When rock salt cadmium(II) sulfide is calculated with HSE06, the theoretical band gap is 1.23 eV. Experiment gives CdS (phase not stated) a band gap of 2.42 eV (direct, bulk).

We ran HISS on an isolated sheet of chromium disulfide (CrS2) (R3m) (thickness 1 layer) and found that its theoretical band gap is 1.14 eV.

We ran HSE12 on the Sn2Sc6N (111) surface (Fm-3m) (5.1 Å thin film) and found that its theoretical band gap is 0.00 eV.

We ran r2SCAN on BiCa4AsO (Cmcm) and found that its theoretical band gap is 1.36 eV.

We ran MS1 on Pd2Nb2SiGe (Pmn2_1) and found that its theoretical band gap is 0.00 eV.

When the BaNa2SiSe4 (100) surface (I-42m) (11.1 Å thin film) is calculated with r2SCAN, the theoretical band gap is 2.68 eV.

When KNa2Sb (Fm-3m) is calculated with r2SCAN, the theoretical band gap is 1.44 eV. When it is measured, the band gap is 1.0 eV (cubic, AlCu2Mn type, p-type).

When the (110) surface of IrNiSi (F-43m) (3.8 Å film) is calculated with HSE06, the theoretical band gap is 0.00 eV.